DFT results

With r2SCAN+rVV10, we obtain for the band of the symmetric Si-C stretch of CH3 bonded to Si (mixed with the symmetric Si-O stretch of O bonded to two Si; one mode per cell) at the reacting site before the step O-SiMe3* + ZrCp(NMe2)3 → O-Zr(C5H5)(NMe2)2* + SiMe3(NMe2) (earlier: SiMe3(NMe2) binds at O-H and loses NMe2 as HNMe2) on α-cristobalite SiO2(101) with 4.9 single silanols per nm² (1.6 nm² cell) (remark: such values missed their lab check in r2SCAN+rVV10; less sure, as it couples to atoms that were held) a band position (harmonic approximation) of 600 cm-1 and a vibrational wavenumber in the harmonic approximation with hydrogen exchanged for deuterium of 545 cm-1.